DFT results

1. CrZrSe₃F [#62]: r2SCAN+rVV10 formation energy -1.7 eV/atom
2. Ga₂AlB₃ [#194]: r2SCAN density 4.77 g/cm³, energy above competing phases 404 meV/atom, cohesive energy 4.27 eV/atom, states at Fermi level 0.27 per eV per atom
3. Ag₂BiIO₆ [#2]: r2SCAN+rVV10 volume 14 Å³/atom
4. MgZnScAlS₅ [#11], (001) facet: r2SCAN+rVV10 surface energy 0.1 J/m2
5. Ti2Si2O7 [C2/m]: r2SCAN+U density 3.60 g/cm³, energy above competing phases 3 meV/atom
6. InCrBr₇ [#2]: r2SCAN+U+rVV10 (remark: the magnetic order is undecided) largest atomic moment 2.91 μB, magnetisation 0.00 T, lead of parallel spins over the best other order -1 meV per magnetic atom
7. Ta(CN₂)N [#12]: r2SCAN+rVV10 density 5.27 g/cm³, energy above competing phases 299 meV/atom, cohesive energy 6.50 eV/atom
8. Co6GaGe [Fm-3m]: r2SCAN density 8.86 g/cm³, energy above competing phases 81 meV/atom, cohesive energy 4.38 eV/atom, states at Fermi level 0.59 per eV per atom
9. Mn₆AlSi [#123]: r2SCAN net magnetic moment 0.4 μB/atom
10. CoPdGe [#62]: r2SCAN calculated band gap 0.0 eV
11. AgNbO3 [R-3]: r2SCAN density 6.12 g/cm³, cohesive energy 5.65 eV/atom; vs lab value: AgNbO3 (perovskite type): density 6.782 g/cm³ (X-ray cell volume)
12. TiGeRuO₆ [#14]: r2SCAN+U formation energy -2.1 eV/atom
13. Y3Fe5O12 [Ia-3d], (100) surface: r2SCAN+U (remark: may be polar) surface energy 1.8 J/m2
14. CoP3 [Im-3]: r2SCAN density 4.44 g/cm³, energy above competing phases -122 meV/atom, cohesive energy 4.23 eV/atom, states at Fermi level 0.01 per eV per atom; vs lab value: density 4.41 g/cm³ (skutterudite, 298 K, X-ray density)
15. KScIn₂F₆ [#225]: r2SCAN calculated band gap 4.1 eV
16. Zr₂Te₃F₂ [#2]: r2SCAN+rVV10 volume 25 Å³/atom